Calculated properties

Formula	Space group	System	expt.	Method	Result
monoclinic MnNi6Cu5	P2/m	-	-	r2SCAN	field gradient Vzz (Mn) -1.09 ×10²¹ V/m²; field gradient's asymmetry (Mn) 0.25; quadrupole coupling size (Mn) 8.72 MHz; highest NQR line (Mn) 2.58 MHz
tetragonal Cu2Sn	P4/nmm	-	-	r2SCAN	nearest neighbours (Cu–Cu) 2.54 Å; nearest neighbours (Cu–Sn) 2.64 Å
RbK2UBr6	R3	-	-	r²SCAN+U	other spins edge below the valence band top 2.56 eV; other spins edge above the conduction band bottom 0.12 eV
Ra3Tc2O7	I4/mmm	-	-	HSE06	calculated least direct gap 2.69 eV
orthorhombic SrPd5Sb3	Cmcm	-	-	r2SCAN	volume 21.3 Å³/atom
cubic V6PdGe	Pm-3	-	-	r2SCAN	volume 13.7 Å³/atom
monoclinic K3Sr2NpS6	C2/m	-	-	r²SCAN+rVV10	distance to the next valence band of its spin 0.20 eV
Na3AcSb2Se6	C2/m	-	-	r²SCAN+rVV10 shifted to the HSE06 gap	calculated onset above band gap 0.24 eV; onset of direct absorption at 10 per μm 2.57 eV; direct absorption at 589 nm 0.00 per μm; efficiency of an ideal solar cell 0.5 μm thick by direct absorption 12.7 %
monoclinic Li3CeY2Te6	C2/m	-	-	r²SCAN+rVV10	other spins edge below the valence band top 0.56 eV; other spins edge above the conduction band bottom 0.06 eV
tetragonal HoCo2Ge2	I4/mmm	-	-	r2SCAN	bulk modulus 127 GPa
ZrPtZn2	F-43m	-	-	r2SCAN	interband ε2 (3 eV) 14; interband ε2 (5 eV) 13
rhombohedral Bi3InO6	R-3	-	-	HSE06	calculated band gap 3.38 eV
cubic AuGaCr4S8	F-43m	-	-	r2SCAN	calculated band gap 1.01 eV
TiN	P63/mmc	-	TiN (face-centred cubic, Fm-3m): formation enthalpy = -80.5 kcal/mol	r2SCAN	formation energy -1.83 eV/atom
CeIr2B2	Fddd	-	-	r2SCAN	interband ε2 (0.5 eV) 48; interband ε2 (0.75 eV) 29; interband ε2 (1 eV) 20; interband ε2 (1.25 eV) 15; interband ε2 (1.5 eV) 13; interband ε2 (2 eV) 11
monoclinic Tl2YNpSe4	P2/m	-	-	r²SCAN+rVV10	hole mass (along b) 0.26 m_e
monoclinic RhPt3Ge4	Pm	-	-	r2SCAN	nearest neighbours (Pt–Ge) 2.45 Å; nearest neighbours (Rh–Ge) 2.45 Å
orthorhombic Tl2SeOF4	Cmcm	-	-	r²SCAN+rVV10	mean Bader charge (Tl) 0.89 e; mean Bader charge (Se) 2.21 e; mean Bader charge (O) -1.09 e; mean Bader charge (F) -0.72 e
monoclinic Ba2Au2P	C2/m	-	-	r²SCAN+rVV10	unscreened plasma energy of free electrons 1.98 eV; least unscreened plasma energy over polarisations 1.18 eV; lowest plasmon 10.07 eV; sunlight absorbed by an opaque piece 61 %; daylight through a 10 nm film 38 %; width of hyperbolic range 0.00 eV
triclinic RbSrCo2Br8	P-1	-	-	r²SCAN+U+rVV10	hole mass (along c) 1.6 m_e; hole mass (at 14° from a) 15 m_e; hole mass (at 14° from the normal to the ac plane) 33 m_e
orthorhombic Sc2Rh2Al	Immm	-	-	r2SCAN	bulk modulus 133 GPa
orthorhombic Ca3Ir2As3	Cmcm	-	-	r2SCAN	resistivity times mean free path along worst axis 48.7 ×10⁻¹⁶ Ω m²
orthorhombic TmSc2Cu	Pnma	-	-	r2SCAN	states at the Fermi level per eV per atom of its element (Tm 5d) 0.81; states at the Fermi level per eV per atom of its element (Sc 3d) 0.79; states at the Fermi level per eV per atom of its element (Cu 3d) 0.067
trigonal LaTiSbO6	P-31c	antimony-121 Mössbauer spectra	-	r2SCAN	isomer shift against InSb (Sb) 8.15 mm/s; quadrupole coupling (Sb) -0.73 mm/s; field gradient Vzz (Sb) 1.67 ×10²¹ V/m²; field gradient's asymmetry (Sb) 0.00